DFT results

[DFT (r2SCAN)] 2H-Ag, (101̄0) surface plane: surface energy per unit area = 0.95 J/m2 [expt.: Ag (Fm-3m): mean surface energy 1.14 J/m² (crystal-vapour)]
[GW (G₀W₀@r²SCAN)] galena (PbS) (Fm-3m), start: r²SCAN: theoretical VBM–CBM gap = 0.95 eV [expt.: band gap 0.4 eV (298 K)]
[DFT (r2SCAN)] Zr₆Ni₁₆Al₇ (Fm3̄m): energy cost of the most favourable interchange of two atoms of different species = 0.71 eV
[band alignment in G0W0 (on r²SCAN's bands)] Ca₂In₂S₅ (P3̄m1), (0001) surface plane: ionisation potential of the most stable crystal face from one-shot GW = 6.99 eV, EA (G0W0) = 4.80 eV
[DFT (r2SCAN)] GaZr₄Se₈ (R3̄m): Wulff-shape surface energy Σγ_hkl A_hkl/ΣA_hkl = 0.16 J/m2, fraction of the Wulff shape covered by the predominant {hkl} family = 75 %, flatness of the Wulff construction = 5.99, elongation of the crystal's equilibrium form = 1, ΔE_f (5 nm particle) = -1.361 eV per atom
[DFT (r2SCAN)] Nb2CuSi2 (Immm): energy cost of the most favourable interchange of two atoms of different species = 1.62 eV
[r²SCAN+rVV10] Fe₃Co (P4/mmm): shear modulus = 112 GPa, Young's modulus (Y) = 285 GPa
[r²SCAN+rVV10] ZnGaAsS (R3m), (112̄0) surface plane: IP = 5.54 eV
[the study of adsorption in HSE06 (starting from r²SCAN's structures)] K₂Zn₅As₄ (Cmcm), (100) surface plane (remark: at this coverage): H adsorption energy (HSE06) = 0.49 eV
[DFT (r2SCAN)] Hf3Ti7Ga3Sb3 (P-62m), (0001) surface: molecular H₂O adsorption energy (DFT, r2SCAN) = -0.98 eV
[DFT (r2SCAN)] Fe₂CuGe₂ (Pmma), (211) surface plane: surface energy per unit area = 1.51 J/m2
[DFT (r2SCAN)] PdSi (P2₁3), (211) surface plane: surface energy per unit area = 0.50 J/m2